Calculated properties

## Ca3Y (P4/nmm), neutral Ca vacancy (VCa) (site 2 of 3), 32-atom cell, Ca-rich
SevenNet-l3i5 (machine-learned potential) results
defect formation energy: 0.77 eV

## TaZn3 (P-6m2)
r2SCAN results
theoretical band gap: 0.00 eV

## CaLa4Te5 (I4/mmm), (001) surface, 16.0 Å film
r2SCAN results
E_surf: 0.41 J/m²

## PbCdSn2Te4 (P2/m), Sb dopant on a Pb site (SbPb), 1 in 4
PET-MAD-S 1.6 (machine-learned potential) results
substitutional energy: 0.93 eV

## Zr6ZnSb2 (P-62m)
rSCAN results
near-Fermi-level density of states (DOS, window half-width ≈ 0.4 eV): 0.667 states/eV per atom

## HgSb2(110) surface (I4_1/amd), 8.2 Å film
HSE06 results
theoretical band gap: 0.81 eV

## CoSn (Pm-3m)
LDA results
net spin moment: 0.23 μB per atom

## Pt2Pd4GeSi2 (P1), Cu dopant on a Pt site (CuPt) (3-fold site), 1 in 6
PBEsol results
a: 3.467 angstrom
lattice parameter b: 6.525 angstrom
cell length c: 6.549 angstrom
average distance from the dopant site to its 3 nearest neighbors: 2.640 angstrom
relative change in volume per atom: -0.647 %

## Nb2WSi2(100) surface (P4/mbm), 9.8 Å film
LDA results
near-Fermi-level density of states (DOS, window half-width ≈ 0.2 eV): 0.558 states/eV per atom

## HfNbNiSi2(010) surface (C2/m), 3.8 Å film
HSE06 results
remark: doubtful: it includes the strain energy of another functional's geometry
E_surf: 2.49 J/m²

## Hf2ZrSe2Te4 (P3m1), neutral Te vacancy (VTe) (site 2 of 4), 36-atom cell
r²SCAN+D3(BJ) results
mean outward displacement of first-shell atoms from the defect site: -0.002 angstrom
maximum host-atom displacement: 0.034 angstrom

## Fe3Al2Si (P63/mmc), (10-10) surface, 8.3 Å film
HISS results
work function: 4.45 eV

## Cu2SnBr6, neutral Cu-on-Sn antisite (CuSn) in a sheet, 36-atom cell
HISS results
remark: doubtful
theoretical largest spacing between adjacent energy levels near the Fermi level: 0.855 eV

## Ta2Co3Cu3 (Cm)
PET-OMat-S (machine-learned potential) results
softest optical mode frequency at q = 0 (negative if unstable): 94.74 cm⁻¹

## SiSn (Fmmm), neutral H interstitial defect (H_{i}), 32-atom cell, Sn-rich
BEEF-vdW results
remark: doubtful: it includes the strain energy of another functional's geometry
defect formation energy: 0.40 eV

## V5Pd(010) surface (C2/m), 9.1 Å film
MEAM (force field) results
E_surf: 2.52 J/m²

## Pt4Ag(100) surface (C2/m), 12.2 Å film
r2SCAN results
⟨d_NN⟩: 2.695 angstrom
distance between the top and bottom atomic planes of the slab: 11.06 angstrom
shortest interatomic contact: 2.626 angstrom

## TiTaB3 (Cmcm)
r2SCAN results
volume: 9.6 Å3/atom

## Al3B2P4As(010) surface (Cm), 7.1 Å film
r²SCAN+D3(BJ) results
E_surf: 1.09 J/m²

## β-CuCNS (P6_3mc), Co dopant on a Cu site (CoCu), 1 in 8
r²SCAN+rVV10 results
total spin moment m_s of the cell: 2 Bohr magnetons
maximum spin magnetic moment on a single atom: 1.684 Bohr magnetons

## Pt4Pd7Ni (P-3m1), Co dopant on a Pd site (CoPd) (site 3 of 4), 14.3% Co
WC results
remark: doubtful: the run may have ended in a false, metastable or unconverged electronic or spin state
near-Fermi-level density of states (DOS, window half-width ≈ 0.4 eV): 1.795 states/eV per atom
total spin moment m_s of the cell: 0.000 Bohr magnetons
maximum spin magnetic moment on a single atom: 0.000 Bohr magnetons

## Hf4BC3 (Pm-3m), neutral Hf vacancy (VHf) (next to 6 C), 32-atom cell, from the pure elements
MACE-MPA-0 (machine-learned potential) results
defect formation energy: 7.93 eV

## V7Pd (I4/mmm)
r²SCAN-L results
near-Fermi-level density of states (DOS, window half-width ≈ 0.4 eV): 1.083 states/eV per atom

## SrBiAsS6 (P312)
PBEsol results
near-Fermi-level density of states (DOS, window half-width ≈ 0.4 eV): 0.555 states/eV per atom

## Hf6VCN6 (I4/mmm), W substituting for Hf (site 3 of 3), 16.7% W
LDA results
near-Fermi-level density of states (DOS, window half-width ≈ 0.4 eV): 0.435 states/eV per atom

## InGa5As3Sb3 (Pmm2), neutral Sb vacancy (site 3 of 3), 24-atom cell
LDA results
remark: doubtful
total spin moment m_s of the cell: 0.002 Bohr magnetons
maximum spin magnetic moment on a single atom: 0.000 Bohr magnetons

## Hf3ZrN4 (P6_3/mmc)
PBEsol results
heat of formation: -1.99 eV per atom

## TiF (titanium monofluoride) (R-3m), freestanding sheet, 4 layers
HSE06+D3(BJ) results
work function: 3.79 eV

## Ca2InBi5 (I4/mmm), neutral Ca-on-Bi antisite (next to 6 Bi, 4 Ca and 2 In), 32-atom cell, from the pure elements
HSE06 results
remark: doubtful: it includes the strain energy of another functional's geometry
defect formation energy: -0.82 eV

## Ba2NH (barium nitride hydride) (P-3m1), (11-20) surface plane, 7.7 Å film
r2SCAN results
E_vac − E_VBM: 1.52 eV

## InGaO2 (R-3m), (11-20) surface, 9.0 Å film
HISS results
theoretical band gap: 0.45 eV

## ZrRhGa (P-62m), Sc dopant on a Zr site (ScZr), 11.1% Sc
r²SCAN+SOC results
remark: doubtful: the cells may differ in a second way, such as a distortion that only some of them made, so their differences needn't come from the stated change
near-Fermi-level density of states (DOS, window half-width ≈ 0.4 eV): 0.530 states/eV per atom